Calculations on Ge2Y2S5 [P-3m1] with LDA yield a ΔEf of -1.33 eV/atom.

Calculations on Ba2LaSbO6 [R-3] with HSE06 (remark: doubtful: it includes the strain energy of another functional's geometry) yield a ΔEf of -2.73 eV/atom.

With LDA, we obtain for CaAsO2Cl [P21/m] a ΔEf of -2.20 eV/atom.

With PBEsol, we obtain for Al2SSe2 [Cc] a ΔEf of -0.89 eV/atom.

Calculations on BaSrCu2Zn2 [P-3m1] with LDA yield a ΔEf of -0.10 eV/atom.

Calculations on MgTi2Zn [P4mm] with PBEsol yield a ΔEf of -0.06 eV/atom.

With BLYP, we obtain for SrMgAg2 [R-3m] a ΔEf of -0.40 eV/atom.

With LDA, we obtain for Ba2ZrTaO6 [Fm-3m] a ΔEf of -3.50 eV/atom.